Calculations on ScW₂C₃ (P6₃/mmc) with DFT-r2SCAN yield an ω_log (r2SCAN) of 32.5 meV, an intrinsic London penetration depth calculated with r²SCAN of 58 nm, a ξ_clean (r²SCAN) of 58 nm, a Fermi-surface variation of the superconducting energy gap Δ calculated with r2SCAN of 34 % and an electron–phonon coupling constant times mean square phonon energy in r2SCAN of 1529 meV². Calculations on Ba2Pt2Au (Immm) with DFT-r2SCAN yield an ω_log (r2SCAN) of 6.7 meV and a product λ⟨ω²⟩ of EPC constant and mean square phonon frequency of 23 meV². With DFT-r2SCAN, we obtain for Sc₃ZrTc₈ (P3m1) an ω_log (r2SCAN) of 12.3 meV, an intrinsic London penetration depth calculated with r²SCAN of 90 nm, a superconducting coherence length in the clean limit of 4 nm, a Fermi-surface variation of the superconducting energy gap Δ calculated with r2SCAN of 35 % and an electron–phonon coupling constant times mean square phonon energy in r2SCAN of 565 meV². Calculations on Nb₆IrAl (Pm3̄) with DFT-r2SCAN yield an ω_log (r2SCAN) of 18.5 meV, an intrinsic London penetration depth calculated with r²SCAN of 80 nm, a ξ_clean (r²SCAN) of 56 nm, a Fermi-surface variation of the superconducting energy gap Δ calculated with r2SCAN of 59 %, an electron–phonon coupling constant times mean square phonon energy in r2SCAN of 269 meV² and a clean-limit depairing current density of 28 MA/cm². With DFT-r2SCAN, we obtain for LaCuSi2 (Cmcm) an ω_log (r2SCAN) of 15.3 meV, a London magnetic penetration depth of the defect-free crystal of 68 nm, a ξ_clean (r²SCAN) of 2396 nm and an electron–phonon coupling constant times mean square phonon energy in r2SCAN of 190 meV². With DFT-r2SCAN, we obtain for CaBe2Zn9 (I41/amd) an ω_log (r2SCAN) of 19.6 meV and an electron–phonon coupling constant times mean square phonon energy in r2SCAN of 169 meV². Calculations on Hf₂Zr₃Pt₃ (P6₃/mcm) with DFT-r2SCAN yield an ω_log (r2SCAN) of 9.7 meV, an intrinsic London penetration depth calculated with r²SCAN of 99 nm, a ξ_clean (r²SCAN) of 51 nm, a Fermi-surface variation of the superconducting energy gap Δ calculated with r2SCAN of 49 % and an electron–phonon coupling constant times mean square phonon energy in r2SCAN of 110 meV². With DFT-r2SCAN, we obtain for L12 LaSn3 (Pm-3m) an ω_log (r2SCAN) of 7.8 meV, an intrinsic London penetration depth calculated with r²SCAN of 40 nm, a ξ_clean (r²SCAN) of 84 nm, a Fermi-surface variation of the superconducting energy gap Δ calculated with r2SCAN of 23 % and an electron–phonon coupling constant times mean square phonon energy in r2SCAN of 94 meV². Calculations on Na₂LiMgB₆C₆ (P312) with DFT-r2SCAN yield an ω_log (r2SCAN) of 62.5 meV, an intrinsic London penetration depth calculated with r²SCAN of 86 nm, a ξ_clean (r²SCAN) of 9 nm, a Fermi-surface variation of the superconducting energy gap Δ calculated with r2SCAN of 116 % and an electron–phonon coupling constant times mean square phonon energy in r2SCAN of 5336 meV². Calculations on Cu3ZnS4 (P-43m) with DFT-r2SCAN yield an ω_log (r2SCAN) of 14.5 meV, a London magnetic penetration depth of the defect-free crystal of 57 nm, a ξ_clean (r²SCAN) of 341 nm, a Fermi-surface variation of the superconducting energy gap Δ calculated with r2SCAN of 41 % and an electron–phonon coupling constant times mean square phonon energy in r2SCAN of 259 meV². With DFT-r2SCAN, we obtain for TaPt₂ (Cmcm) an ω_log (r2SCAN) of 9.6 meV, an intrinsic London penetration depth calculated with r²SCAN of 54 nm, a ξ_clean (r²SCAN) of 2550 nm and a product λ⟨ω²⟩ of EPC constant and mean square phonon frequency of 58 meV². With DFT-r2SCAN, we obtain for Nd7Th (Fm-3m) an ω_log (r2SCAN) of 7.4 meV, an intrinsic London penetration depth calculated with r²SCAN of 72 nm, a ξ_clean (r²SCAN) of 40 nm, a Fermi-surface variation of the superconducting energy gap Δ calculated with r2SCAN of 22 % and an electron–phonon coupling constant times mean square phonon energy in r2SCAN of 74 meV².